Simulation summary

amorphous HfO$_2$ surface with an OH density of 6.7 nm⁻², reaction O-H* + ZrCp(NMe2)3 → O-Zr(C5H5)(NMe2)2* + HNMe2 (ZrCp(NMe2)3 = (cyclopentadienyl)tris(dimethylamido)zirconium) at a full inhibitor layer of (dimethylamino)trimethylsilane (bound by SiMe3(NMe2) + H* → SiC3H9* + C2H7N; 2.5 per nm²), less one molecule per cell,, 1.19 nm² cell by HSE06-D3(BJ)//r²SCAN+rVV10 (remark: not checked against measurements; a higher saddle may lie on the way; an unconfirmed saddle; one patch of a glass that a learned potential made) -> ΔE$_{TS}$ (vs. separated reactants) -0.67 eV, activation barrier from the adsorbed state 0.64 eV
clean (100) surface of TiN, MoO2Cl2 adsorbed on a full inhibitor layer of benzaldehyde (bound by benzaldehyde → benzaldehyde*; 2.2 per nm²), less one molecule per cell,, 1.78 nm² cell by r²SCAN+rVV10 -> minimum Mo(molecule)–N(surface) distance 2.02 Å, minimum O(molecule)–Ti(surface) distance 1.92 Å, height of the precursor Mo atom above the topmost heavy atom of the undisturbed layer -1.8 Å, Bader charge of the adsorbate -1.57 e